Computed values

Calculations on 6H-SiC in P63mc, No. 186 ((0001)-plane biaxial strain: +0.8%) with GGA-PBEsol yield a calculated energy band gap of 1.88 eV. Experimentally, unstrained SiC (6H, P63mc) has a band gap of 3.02 eV (low temperature).